DFT results

CsBaI3 (Pnma), (010) surface, 10.5 Å film by PBEsol -> CBM depth below vacuum 2.18 eV
SnMgCTe, (11-20)-oriented film, ~8 Å thick, indexed on the ordered crystal's axes, outermost Te replaced by Se by revPBE+D3(BJ) -> CBM depth below vacuum 4.27 eV
Si2GeSn (P3m1), (11-20) surface, 6.1 Å film, hydrogen-capped by LDA -> CBM depth below vacuum 3.39 eV
Bi5SbTe8Se, two-dimensional structure by HSE06 (remark: doubtful) -> CBM depth below vacuum 4.52 eV